LaOsGe₃ (space group I4mm) / r2SCAN meta-GGA / electrons per atom (filled shells, La 5d): 2.1 / band centre from the Fermi level (filled shells, La 5d): -2.87 eV / electrons per atom (filled shells, La 4f): 0.2 / band centre from the Fermi level (filled shells, La 4f): -1.72 eV / electrons per atom (filled shells, Os 5d): 7.2 / band centre from the Fermi level (filled shells, Os 5d): -2.64 eV
BaRu2Si2 (space group I4/mmm) / r2SCAN meta-GGA / electrons per atom (filled shells, Ba 5p): 6.0 / band centre from the Fermi level (filled shells, Ba 5p): -13.27 eV / electrons per atom (filled shells, Ru 4d): 7.7 / band centre from the Fermi level (filled shells, Ru 4d): -2.38 eV / electrons per atom (filled shells, Si 3p): 2.8 / band centre from the Fermi level (filled shells, Si 3p): -3.06 eV